r2SCAN run on YScMg14 (P4/mmm) finished: wavelength at the reflectance minimum = 480 nm, dip reflectance = 70 %
r2SCAN run on ScTiAg4Al2 (P4/mmm) finished: wavelength at the reflectance minimum = 460 nm, dip reflectance = 41 %
r2SCAN+rVV10 run on SrLa4Sb5 (Immm) finished: wavelength at the reflectance minimum = 530 nm, dip reflectance = 29 %
r2SCAN run on Sc6As2Se3S (C2/m) finished: wavelength at the reflectance minimum = 620 nm, dip reflectance = 21 %
r2SCAN run on SrCu2Si (R-3m) finished: wavelength at the reflectance minimum = 460 nm, dip reflectance = 29 %
r2SCAN run on ZrCo4Pt (F-43m) finished: wavelength at the reflectance minimum = 580 nm, dip reflectance = 50 %
r2SCAN run on MoRu2Zn (P4/mmm) finished: wavelength at the reflectance minimum = 420 nm, dip reflectance = 57 %
r2SCAN run on CaBi(AsO4)2 (I-4) finished: wavelength at the reflectance minimum = 740 nm, dip reflectance = 5 %
r2SCAN run on TiWZn (P4/nmm) finished: wavelength at the reflectance minimum = 560 nm, dip reflectance = 56 %
r2SCAN run on Ru4Rh4Pt (I4/mmm) finished: wavelength at the reflectance minimum = 390 nm, dip reflectance = 75 %
r2SCAN run on Hf6Rh5Zn (Immm) finished: wavelength at the reflectance minimum = 480 nm, dip reflectance = 34 %
r2SCAN run on LaRhSn5 (P4/mmm) finished: wavelength at the reflectance minimum = 440 nm, dip reflectance = 60 %
r2SCAN run on Er5Mg24 (I-43m) finished: wavelength at the reflectance minimum = 510 nm, dip reflectance = 67 %
r2SCAN run on Na3Ba7Pt2 (Cmmm) finished: wavelength at the reflectance minimum = 410 nm, dip reflectance = 26 %
r2SCAN run on Sm3Ru (Pnma) finished: wavelength at the reflectance minimum = 620 nm, dip reflectance = 54 %
r2SCAN run on Y2CuAu4Al3 (P-4m2) finished: wavelength at the reflectance minimum = 440 nm, dip reflectance = 35 %
r2SCAN+rVV10 run on BaEuPBr (R3m) finished: wavelength at the reflectance minimum = 400 nm, dip reflectance = 20 %
r2SCAN+rVV10 run on PrAuSb2 (P4/nmm) finished: wavelength at the reflectance minimum = 690 nm, dip reflectance = 51 %
r2SCAN run on Rh2Sn3 (P63/mmc) finished: wavelength at the reflectance minimum = 620 nm, dip reflectance = 46 %
r2SCAN run on BaRhSnGe (P4/nmm) finished: wavelength at the reflectance minimum = 420 nm, dip reflectance = 43 %
r2SCAN run on Ca2Zn7Ga (P-4m2) finished: wavelength at the reflectance minimum = 400 nm, dip reflectance = 45 %
r2SCAN+rVV10 run on Ac2IrBr (R-3m) finished: wavelength at the reflectance minimum = 500 nm, dip reflectance = 26 %
r2SCAN run on ZrCoGa5 (P4/mmm) finished: wavelength at the reflectance minimum = 580 nm, dip reflectance = 46 %
r2SCAN+rVV10 run on La6AsSe2S3 (C2/m) finished: wavelength at the reflectance minimum = 580 nm, dip reflectance = 11 %
r2SCAN run on Sc4ZrN5 (Immm) finished: wavelength at the reflectance minimum = 700 nm, dip reflectance = 2 %
r2SCAN run on ScHf3Fe4 (R-3m) finished: wavelength at the reflectance minimum = 520 nm, dip reflectance = 46 %
r2SCAN+rVV10 run on Th4Sb2AsP (P2/m) finished: wavelength at the reflectance minimum = 620 nm, dip reflectance = 27 %
r2SCAN run on Y3Au2Cd3 (P-62m) finished: wavelength at the reflectance minimum = 500 nm, dip reflectance = 47 %
r2SCAN run on Ti2PdC (R3m) finished: wavelength at the reflectance minimum = 460 nm, dip reflectance = 41 %
r2SCAN run on Mg3RhGa (Cmcm) finished: wavelength at the reflectance minimum = 400 nm, dip reflectance = 54 %
r2SCAN run on Tb2Au2In (P4/mbm) finished: wavelength at the reflectance minimum = 540 nm, dip reflectance = 44 %
r2SCAN run on HfNiCuIn (F-43m) finished: wavelength at the reflectance minimum = 530 nm, dip reflectance = 37 %